First-principles data

Calculations on the decomposition of chemisorbed or physisorbed CH$_3$CH(CH$_3$)NC(CH$_3$)NC(CH$_3$)CH$_3$ to surface-bound CH$_3$CH(CH$_3$)NC(CH$_3$)NC(CH$_2$)CH$_3$ and H on Al/Ni-terminated NiAl(110) with harmonic transition-state theory on optB88-vdW//rev-vdW-DF2 (remark: the same calculation in rev-vdW-DF2 missed its lab check on barriers) yield a log10 of the forward rate constant in s⁻¹ (200 °C) of 5.2, a log10 of the forward rate constant in s⁻¹ (300 °C) of 6.6, a log10 of the forward rate constant in s⁻¹ (400 °C) of 7.5, a log10 of the backward rate constant in s⁻¹ (300 °C, per site at unit coverages) of 4.9 and a log10 of the reaction probability per collision from the gas (300 °C) of -0.1.
With transition-state theory on HSE06-D3(BJ)//r2SCAN+rVV10, we obtain for the reaction O-H* + MoO2Cl2 → O-MoO2Cl* + HCl at a full inhibitor layer of benzotriazole (bound by benzotriazole + OH* → C6H4N3* + H2O; 2.1 per nm²), less one molecule per cell, on amorphous SiO2 with 4.1 OH per nm² (1.45 nm² cell, gas at 10 Pa) (remark: not checked against measurements; one patch of a glass that a learned potential made; the reference layer relaxed to a lower form; the slab has a lower form; with estimated vibrations) a log10 of the net rate per site in s⁻¹, ignoring competing reactions (250 °C) of -2.0, a log10 of the net rate per site in s⁻¹, ignoring competing reactions (400 °C) of -1.6 and a log10 of the net rate per site in s⁻¹, ignoring competing reactions (550 °C) of -1.4.
Calculations on an unsupported (111) thin film of fluorite-structured CeO$_2$ (Fm-3m) with 3 cation layers (without adsorbed species) with r2SCAN+rVV10 (remark: this method missed its lab check) yield a change from the bulk in the spacing between cation layers 1 and 2 (counted from the surface, mean of both faces) of -0.7 %.
Calculations on the surface reaction Si(CH$_3$)(OC(CF$_3$)(CHC(CF$_3$)(O)))(ads) → SiOC(CF$_3$)(CHC(CF$_3$)(O))(ads) + CH$_3$(ads) on Ir(111) with rev-vdW-DF2 yield a C-Si distance in the transition state (breaking bond) of 2.60 Å, a magnitude of the transition state's imaginary frequency (rigid slab) of 79 cm-1, a net Bader charge on the adsorbate in the transition state of 0.39 e and a zero-point correction to the forward barrier of -0.02 eV.
With CCSD(T)//ωB97X-D3(BJ), we obtain for e + AlH(SH) → H + Al(SH)+ + 2e (dissociative ionization, gas phase) (remark: not checked against measurements) a thermochemical threshold energy at 0 K of 10.36 eV.
With r2SCAN ΔSCF on r2SCAN+rVV10 geometries, we obtain for a surface Co atom (bonded to 9 Co, and to 2 C and Mo of the adsorbate; 0.1 Å above the adsorbate-free surface's top heavy atom) beside reacted Mo(CO)6 (split into C5MoO5 (on Co) and CO (on Co)) on bare Co(0001) surface (surface concentration Γ = 1.19 nm⁻²) (remark: its lab check passed, but had no case like this; its calibration, in a metal, may not carry over; other products may be lower; about the mean of a spin-split line) a core-level Co 2p3/2 binding energy (from the Fermi level, calibrated to one measured line) of 778.32 eV.
With r2SCAN, we obtain for hydrogen in an interstitial position in hexagonal tantalum disilicide [No. 180] (remark: not checked against measurements) a formation energy relative to that of H's most stable site (extreme Ta-rich limit, where a native defect costs no energy) of 0.13 eV, a formation energy relative to that of H's most stable site (extreme Si-rich limit, where a native defect costs no energy) of 0.56 eV and a formation energy relative to that of H's most stable site (chemical potentials midway between their two extremes) of 0.00 eV.
With r2SCAN on r2SCAN+rVV10 geometries, we obtain for reacted SiMe3(NMe2) (split into C3H9Si (on N) and C2H6N (on Ta)) on clean cubic TaN(100) in a distorted geometry (surface concentration Γ = 0.65 nm⁻²) (remark: the thin slab distorts; the surface is metastable, as it has a lower form; other products may be lower) a work function with the adsorbate of 2.91 eV.
With optB88-vdW//rev-vdW-DF2, we obtain for orthorhombic Ru$_4$Si$_3$ [No. 62] a harmonic enthalpy of formation at 298 K of -0.416 eV/atom.
With rev-vdW-DF2, we obtain for *AlHCl → *AlCl + *H over Cu(111) (remark: this method puts whole depositions too far uphill) a reaction energy (each species adsorbed separately) of -0.25 eV.
With B2GP-PLYP-D3(BJ)//ωB97X-D3(BJ), we obtain for the gas-phase dissociative electron attachment e⁻ + AlHMe → AlMe + H⁻ (remark: not checked against measurements) a thermochemical threshold energy at 0 K of 1.43 eV.
Calculations on the aqueous oxidation of the Si-H bond of Si(NH2)3-H (a cluster model of hydrogen-rich nitride or polysilazane) by H2O2 (3 further explicit waters, etchant at 1 mol/L, multistep oxidation) with ωB97M-V/C-PCM//B3LYP-D4 (remark: this method missed its lab check) yield a Gibbs energy of the fourth intermediate relative to the separated reactants (adduct, 25 °C) of -17.2 kJ/mol and a Gibbs energy of the product complex relative to the separated reactants (25 °C) of -445.5 kJ/mol.
With r2SCAN + T-matrix and Boltzmann transport, we obtain for hydrogen in an interstitial position in ZB gallium(III) arsenide (charge state -1, free-carrier scattering neglected) (remark: this method missed its lab check on dopants that give free carriers; the defect's scattering is probably a little low) a threshold defect concentration (lowering the lattice thermal conductivity at 300 K by 10%) of 7.9e+18 cm⁻³ and a threshold defect concentration (lowering the lattice thermal conductivity at 300 K by 50%) of 1.4e+20 cm⁻³.
With transition-state theory on optB88-vdW//r2SCAN+rVV10, we obtain for the reaction HfCp(NMe2)3 → C11H22HfN3* + H* (by C-H scission; HfCp(NMe2)3 = (cyclopentadienyl)tris(dimethylamido)hafnium) at a full inhibitor layer of 1,3-dimethylimidazol-2-ylidene (bound by IMe → C5H7N2* + ½ H2; 3.4 per nm²), less one molecule per cell, on pristine W(110) (10 Pa gas pressure, 1.48 nm² cell) (remark: not checked against measurements; its electronic state is in doubt; with estimated vibrations) a Arrhenius activation energy of the reaction from the adsorbed state (250 °C) of 0.43 eV and a log10 of the rate constant of the reaction from the adsorbed state in s⁻¹ (250 °C) of 4.1.
With transition-state theory on rev-vdW-DF2//r2SCAN+rVV10, we obtain for the reaction N-H* + Zr(NMe2)4 → N-Zr(NMe2)3* + HNMe2 (Zr(NMe2)4 = tetrakis(dimethylamido)zirconium) on amorphous Si3N4 with 4.3 NH2 and 4.3 NH per nm² (1.16 nm² cell, gas at 10 Pa) (remark: this method missed its lab check on sticking probabilities; crowded by its periodic images; its edge-sharing tetrahedra may be unusually reactive; one patch of a glass that a learned potential made; the slab has a lower form) a Arrhenius activation energy of the reaction from the adsorbed state (250 °C) of 0.26 eV, a log10 of the rate constant of the reaction from the adsorbed state in s⁻¹ (250 °C) of 8.0 and a log10 of the reaction probability per collision (250 °C) of -4.3.
Calculations on the reaction of [Cr(NH$_3$)$_4$(H$_2$O)$_2$]³⁺ with NH$_3$ in water to yield [Cr(NH$_3$)$_5$(H$_2$O)]³⁺ and H$_2$O with ωB97M-V/SMD//B3LYP-D4 with no outer waters (remark: this method missed its lab check; the method's mean absolute error on like measurements is 8.1 log units) yield a log10 of the binding constant at 25 °C of 5.7 and a standard Gibbs energy of reaction at 25 °C of -32.7 kJ/mol.
Calculations on an O atom (bonded to 2 In, 1 Ga and 1 Zn; 3.01 Å from the defect) at interstitial H (charge -1; as H on metal; nearest metals In at 1.7 Å, Ga at 2.4 Å, In at 2.6 Å, In at 3.1 Å and In at 3.2 Å) in InGaZnO$_4$ with an amorphous structure with LAK on r2SCAN geometries (remark: such values missed their lab check; a learned potential made the glass; usually not the lowest form at this charge) yield a quadrupole coupling C_Q of ¹⁷O of 2.24 MHz.
Calculations on substitutional Ta on the Nb site at the 1/2⟨111⟩ screw dislocation in cubic niobium metal [No. 229] (Burgers vector b = 1/2⟨111⟩, ξ = ⟨111⟩, linear defect density of 1 per 8.5 Å) with PBEsol (remark: the same calculation in r2SCAN missed its lab check in other metals; only the best place tried, as it's hardly bound or is repelled) yield a binding energy to the dislocation (positive if they attract) of 0.00 eV.
Calculations on fluorine in an interstitial position in cubic metallic rhodium [No. 225] (P_F$_2$ = 1 bar, solid solution only, compounds not considered) with RPBE on rescaled r2SCAN geometries (remark: not checked against measurements) yield a log10 of the solubility in F atoms per host atom (100 °C) of -42.8, a log10 of the solubility in F atoms per host atom (400 °C) of -25.7 and a log10 of the solubility in F atoms per host atom (800 °C) of -17.7.
Calculations on one Mo atom on free-standing graphene with a divacancy rebuilt as three pentagons and three heptagons with HSE06+rVV10 on r2SCAN+rVV10 geometries (remark: the same calculation in r2SCAN+rVV10 missed its lab check; the saddle is unconfirmed) yield an energy relative to the free atom (at the transition state for passing through) of 1.50 eV and an energy relative to an adatom on the pristine sheet (at the transition state for passing through) of 1.76 eV.
With PBEsol, we obtain for 4-atom Ta nanocluster on adsorbate-free beta-Mo$_2$N(001) (prior to any reaction with the substrate) (remark: the same calculation in r2SCAN+rVV10 missed its lab check; rests on an intact structure that is metastable against reacting with the surface) an energy of the heaped or upright form less the flat-lying form of 2.45 eV.
Calculations on cyclo-C(CH$_2$CH$_3$)CH$_2$CH$_2$CH$_2$CH$_2$CH$_2$_ads at the Ru(10-15) surface with RPBE//rev-vdW-DF2 (remark: the same calculation in rev-vdW-DF2 missed its lab check) yield a formation energy (against CH4(g) and H2(g)) of 7.33 eV.
Calculations on the reaction Si-H + NH3 → Si-NH2 + H2 of one molecule with one Si-H bond in amorphous Si$_{36}$N$_{22}$C$_{28}$H$_{54}$ (SiCN:H, [H] = 39 at.%) (single site chosen for low TS energy, bond length: 1.5 Å, attacked Si coordination: 2 H + 1 N + 1 C, leaving H coordination: 1 Si) with r2SCAN+rVV10 (remark: the glass is a bond-switching model) yield a zero-point correction to the energy of the molecule beside the bond before it reacts (relative to the free gas and the empty glass) of 0.04 eV and a zero-point correction to the reaction energy (from the free gas and the empty glass, with the by-product removed to the gas) of -0.17 eV.
Calculations on rutile TiO2 with 1 Al for Ti and 1 F for O in 8 formula units (lowest arrangement found, (001) film at +2% biaxial strain, space group Cm, the ideal rutile cell's axes a ≤ b, single domain at 0 K and fixed strain) with LDA (remark: the same calculation in r2SCAN+rVV10 missed its lab check; the cell is polar, so this may be a frozen ferroelectric's response; undoped rutile TiO2 comes out much too soft) yield a mean static permittivity of 109, a static permittivity normal to the film of 153, a static permittivity along a of 86.5, a static permittivity along b of 86.5 and a static permittivity along c of 153.
Calculations on WF6 adsorbed on TiN(111), with a full layer of O in the places of the next N, and H on one O in three (coverage 1.08 per nm², intact) with rev-vdW-DF2 (remark: not checked against measurements; an idealized termination) yield an adsorption energy (negative if bound) of -0.77 eV.
With LAK on r2SCAN geometries, we obtain for an O atom (bonded to 2 In and 1 Ga; 2.96 Å from the defect) at interstitial H (charge -1; as a hydroxyl; nearest metals In at 2.5 Å, In at 2.6 Å, In at 2.6 Å, Ga at 2.9 Å and In at 3.0 Å) in amorphous In-Ga-Zn oxide (In:Ga:Zn = 1:2:1) (remark: such values missed their lab check; a learned potential made the glass; it may ionize in a larger cell; metals trap two of the electrons, and in HSE06 such forms are almost never as stable as charge +1; includes a lasting rearrangement of the glass; the sign means little, as η is near 1) a quadrupole coupling C_Q of ¹⁷O of -3.88 MHz.
Calculations on the gas-phase electron-impact dissociative ionization CrOF$_3$ + e⁻ → F⁺ + CrOF$_2$ + 2e⁻ with r2SCAN-D4//ωB97X-D3(BJ) (remark: not checked against measurements) yield a thermochemical threshold energy at 0 K of 21.62 eV.
Calculations on B1 lutetium monotelluride (r2SCAN-relaxed structure) with HSE06 + Boltzmann transport with a constant mean free path (remark: not checked against measurements; without dispersion, so weakly bound layers or chains may lie too far apart; the lattice has imaginary phonons at 295 K in one or more functionals) yield a transverse orbital magnetoresistance Δρ/ρ (averaged over three axes, with field times mean free path at 100 T nm) of 0.82 %, a transverse orbital magnetoresistance Δρ/ρ (averaged over three axes, with field times mean free path at 1000 T nm) of 13 %, a longitudinal orbital magnetoresistance Δρ/ρ (averaged over three axes, with field times mean free path at 100 T nm) of 0.42 % and a longitudinal orbital magnetoresistance Δρ/ρ (averaged over three axes, with field times mean free path at 1000 T nm) of 2.8 %.
Calculations on Hf$_{0.5}$Zr$_{0.5}$O$_2$ (polar orthorhombic, No. 29) doped with La on 12.5% of cation sites and F on 6.25% of anion sites (zero stress, single Hf$_{14}$Zr$_{14}$La$_4$O$_{60}$F$_4$ SQS, homogeneous polarization switching via Pbcm, O ions crossing the cation planes) with PBEsol (remark: the same calculation in r2SCAN+rVV10 missed its lab check; real films switch at far lower fields) yield an intrinsic coercive field from the path's steepest slope (forward) of 16.1 MV/cm and an intrinsic coercive field from the path's steepest slope (backward) of 14.8 MV/cm.
With r2SCAN+rVV10, we obtain for Ca-substituted m-phase HfO$_2$ (P21/c) with a Ca cation fraction of 3.12% and a compensating O-vacancy fraction of 1.56% (in-plane lattice fixed to the polar phase's (001) plane at -2% biaxial strain, most stable orientation of this phase, one Hf$_{31}$CaO$_{63}$ special quasirandom structure) a monoclinic angle of 98.0 degrees, a volume per cation site of 33.40 Å³ and a mean in-plane stress (positive if tensile) of -10.0 GPa.
Calculations on gaseous SiCl3(OPh) with PBE0-D3(BJ) yield a dipole moment of 1.60 D, a HOMO energy of -7.30 eV, a computed HOMO-LUMO gap of 6.70 eV, a zero-point energy of 266.6 kJ/mol, a standard entropy at 298 K of 442 J/(mol K) and a harmonic wavenumber of the strongest infrared band of 1274 cm-1.
Calculations on the Al-terminated θ-CuAl2(110) / about 10 Å of melt-quenched TaN / Al-terminated θ-CuAl2(110) junction (minimum-energy sample out of 3 small ones, bottom layer first, close-packed directions ∥) with PBEsol (remark: the same calculation in r2SCAN missed its lab check; a learned potential made the glass) yield a rigid work of separation (at the weakest rigid cut) of 2.65 J/m², a relaxed work of separation (at the weakest rigid cut) of 2.48 J/m², a rigid work of separation (between the lower CuAl2 and the TaN) of 3.54 J/m² and a rigid work of separation (between the TaN and the upper CuAl2) of 3.96 J/m².